Computed values

formula & system & functional & remark & result \\
\hline
near-interface indium vacancy in the Al2O3/As-terminated In0.5Ga0.5As(001) stack & 8.4 Å into In0.5Ga0.5As from interface 2, lower As-terminated (001) In0.5Ga0.5As against Al2O3, site bonded to 4 As & HSE06 & one site in one model; one charge is only metastable; the defect moves or rebonds away from this site; not converged with the cell's size; this method missed its lab check; includes rebonding & ε_vert(+2→+1) − E_VBM(In0.5Ga0.5As) 0.42 eV; structural relaxation energy after vertical charging, q = +2 to q = +1 0.58 eV; configuration coordinate displacement ΔQ for the +2/+1 transition 12.2 amu^½ Å \\
an In vacancy near the interface of pseudomorphic In0.5Ga0.5As on InP(001) & 2.2 Å into the In0.5Ga0.5As from interface 1, at a site bonded to 4 As & HSE06 & one site in one model; a metastable level; a broken-symmetry spin state; this method missed its lab check & ε_vert(-1→-2) − E_VBM(In0.5Ga0.5As) 0.51 eV; structural relaxation energy after vertical charging, q = -1 to q = -2 0.16 eV; ε_vert(-2→-1) − E_VBM(In0.5Ga0.5As) 0.22 eV; structural relaxation energy after vertical charging, q = -2 to q = -1 0.13 eV; configuration coordinate displacement ΔQ for the -1/-2 transition 3.1 amu^½ Å \\